DFT results

[r2SCAN meta-GGA] MgNiSi [I4/mmm]: interband ε2 (0.5 eV) = 32, interband ε2 (0.75 eV) = 21, interband ε2 (1 eV) = 14, interband ε2 (1.25 eV) = 15, interband ε2 (1.5 eV) = 17, interband ε2 (2 eV) = 9.7